Simulation summary

Within r2SCAN+rVV10, Ca2PbSnTe4 (space group P4/mmm) is found to have a net spin moment of 0.00 Bohr magnetons per atom.
NiSi3P4 (space group I-42m) was studied in r2SCAN, where its calculated minimum direct band gap equals 0.63 eV.